{"formula": "LaCoAl3", "sg": "Pnma", "xc": "r²SCAN", "mean net atomic charge of La from Bader analysis [e]": 1.17, "mean net atomic charge of Co from Bader analysis [e]": -3.36, "mean net atomic charge of Al from Bader analysis [e]": 0.73}
{"formula": "F6 Fr2 Rb1 Zn1", "sg": "#225", "xc": "r²SCAN", "mean net atomic charge of Fr from Bader analysis [e]": 0.94, "mean net atomic charge of Rb from Bader analysis [e]": 0.90, "mean net atomic charge of Zn from Bader analysis [e]": 1.70, "mean net atomic charge of F from Bader analysis [e]": -0.75}
{"formula": "Cr(NH3)4(OH)Cl2·2H2O", "sg": "P-1", "xc": "r2SCAN+U+rVV10", "mean net atomic charge of N from Bader analysis [e]": -1.22, "mean net atomic charge of H from Bader analysis [e]": 0.49, "mean net atomic charge of Cr from Bader analysis [e]": 1.83, "mean net atomic charge of O from Bader analysis [e]": -1.23, "mean net atomic charge of Cl from Bader analysis [e]": -0.76}
{"formula": "BaPdInSi2", "sg": "I4mm", "xc": "r²SCAN", "mean net atomic charge of Ba from Bader analysis [e]": 1.23, "mean net atomic charge of Pd from Bader analysis [e]": -0.95, "mean net atomic charge of In from Bader analysis [e]": 0.02, "mean net atomic charge of Si from Bader analysis [e]": -0.15}
{"formula": "Ba3 Cr1 Hf2 O9", "sg": "#12", "xc": "r2SCAN+U", "mean net atomic charge of Ba from Bader analysis [e]": 1.57, "mean net atomic charge of Cr from Bader analysis [e]": 2.10, "mean net atomic charge of Hf from Bader analysis [e]": 2.66, "mean net atomic charge of O from Bader analysis [e]": -1.35}
{"formula": "KZrCl14", "sg": "P1", "xc": "r2SCAN+rVV10", "mean net atomic charge of K from Bader analysis [e]": 0.88, "mean net atomic charge of Zr from Bader analysis [e]": 2.43, "mean net atomic charge of Cl from Bader analysis [e]": -0.24}
{"formula": "KSmP2S6", "sg": "P21", "xc": "r²SCAN", "mean net atomic charge of K from Bader analysis [e]": 0.85, "mean net atomic charge of Sm from Bader analysis [e]": 1.99, "mean net atomic charge of P from Bader analysis [e]": 1.40, "mean net atomic charge of S from Bader analysis [e]": -0.94}
{"formula": "Cu1 K1 Pa1 S3", "sg": "#63", "xc": "r²SCAN", "mean net atomic charge of K from Bader analysis [e]": 0.84, "mean net atomic charge of Cu from Bader analysis [e]": 0.43, "mean net atomic charge of Pa from Bader analysis [e]": 2.19, "mean net atomic charge of S from Bader analysis [e]": -1.16}
{"formula": "Pd2IrTe2", "sg": "Ibam", "xc": "r²SCAN", "mean net atomic charge of Pd from Bader analysis [e]": -0.11, "mean net atomic charge of Ir from Bader analysis [e]": -0.43, "mean net atomic charge of Te from Bader analysis [e]": 0.32}
{"formula": "F6 Mg1 Mn1 Na2", "sg": "#14", "xc": "r2SCAN+U", "mean net atomic charge of Na from Bader analysis [e]": 0.91, "mean net atomic charge of Mg from Bader analysis [e]": 1.79, "mean net atomic charge of Mn from Bader analysis [e]": 1.64, "mean net atomic charge of F from Bader analysis [e]": -0.87}
{"formula": "Ag1 Au2 Ca2 Zn1", "sg": "#72", "xc": "r²SCAN", "mean net atomic charge of Ca from Bader analysis [e]": 1.42, "mean net atomic charge of Ag from Bader analysis [e]": -0.24, "mean net atomic charge of Au from Bader analysis [e]": -1.40, "mean net atomic charge of Zn from Bader analysis [e]": 0.21}
{"formula": "MgAuAl4Ge2", "sg": "R-3m", "xc": "r²SCAN", "mean net atomic charge of Mg from Bader analysis [e]": 1.61, "mean net atomic charge of Au from Bader analysis [e]": -3.90, "mean net atomic charge of Al from Bader analysis [e]": 1.84, "mean net atomic charge of Ge from Bader analysis [e]": -2.53}
{"formula": "N3 P1 V1", "sg": "#38", "xc": "r²SCAN", "mean net atomic charge of V from Bader analysis [e]": 1.95, "mean net atomic charge of P from Bader analysis [e]": 3.60, "mean net atomic charge of N from Bader analysis [e]": -1.85}
{"formula": "Y6RhTe5", "sg": "C2/m", "xc": "r2SCAN+rVV10", "mean net atomic charge of Y from Bader analysis [e]": 1.68, "mean net atomic charge of Rh from Bader analysis [e]": -2.88, "mean net atomic charge of Te from Bader analysis [e]": -1.44}
{"formula": "BaMgCuSn2", "sg": "I-4m2", "xc": "r²SCAN", "mean net atomic charge of Ba from Bader analysis [e]": 1.25, "mean net atomic charge of Mg from Bader analysis [e]": 1.48, "mean net atomic charge of Cu from Bader analysis [e]": -0.30, "mean net atomic charge of Sn from Bader analysis [e]": -1.21}
{"formula": "Cu2 Ga5 La1", "sg": "#71", "xc": "r²SCAN", "mean net atomic charge of La from Bader analysis [e]": 1.49, "mean net atomic charge of Cu from Bader analysis [e]": -0.48, "mean net atomic charge of Ga from Bader analysis [e]": -0.11}
{"formula": "La4Sb2PS", "sg": "P2/m", "xc": "r2SCAN+rVV10", "mean net atomic charge of La from Bader analysis [e]": 1.62, "mean net atomic charge of Sb from Bader analysis [e]": -1.60, "mean net atomic charge of P from Bader analysis [e]": -1.80, "mean net atomic charge of S from Bader analysis [e]": -1.47}
{"formula": "Fr2YbCl4", "sg": "I4/mmm", "xc": "r2SCAN+rVV10", "mean net atomic charge of Fr from Bader analysis [e]": 0.88, "mean net atomic charge of Yb from Bader analysis [e]": 1.59, "mean net atomic charge of Cl from Bader analysis [e]": -0.84}
{"formula": "Pt4 Sn12 Y1", "sg": "#204", "xc": "r²SCAN", "mean net atomic charge of Y from Bader analysis [e]": 1.64, "mean net atomic charge of Pt from Bader analysis [e]": -1.27, "mean net atomic charge of Sn from Bader analysis [e]": 0.29}
{"formula": "Br1 Cl1 Pd1 Te1", "sg": "#2", "xc": "r2SCAN+rVV10", "mean net atomic charge of Pd from Bader analysis [e]": 0.08, "mean net atomic charge of Te from Bader analysis [e]": 0.75, "mean net atomic charge of Br from Bader analysis [e]": -0.35, "mean net atomic charge of Cl from Bader analysis [e]": -0.48}
{"formula": "LiTlThS3", "sg": "Cmcm", "xc": "r2SCAN+rVV10", "mean net atomic charge of Li from Bader analysis [e]": 0.87, "mean net atomic charge of Tl from Bader analysis [e]": 0.65, "mean net atomic charge of Th from Bader analysis [e]": 2.35, "mean net atomic charge of S from Bader analysis [e]": -1.29}
{"formula": "C4 Mg3 O12 Sr1", "sg": "#155", "xc": "r²SCAN", "mean net atomic charge of Sr from Bader analysis [e]": 1.68, "mean net atomic charge of Mg from Bader analysis [e]": 1.79, "mean net atomic charge of C from Bader analysis [e]": 2.39, "mean net atomic charge of O from Bader analysis [e]": -1.38}
{"formula": "Cs2 Np1 Pu1 Se4", "sg": "#10", "xc": "r2SCAN+rVV10", "mean net atomic charge of Cs from Bader analysis [e]": 0.77, "mean net atomic charge of Np from Bader analysis [e]": 1.81, "mean net atomic charge of Pu from Bader analysis [e]": 1.73, "mean net atomic charge of Se from Bader analysis [e]": -1.27}
{"formula": "F3 Rb1 Yb1", "sg": "#221", "xc": "r²SCAN", "mean net atomic charge of Rb from Bader analysis [e]": 0.87, "mean net atomic charge of Yb from Bader analysis [e]": 1.74, "mean net atomic charge of F from Bader analysis [e]": -0.87}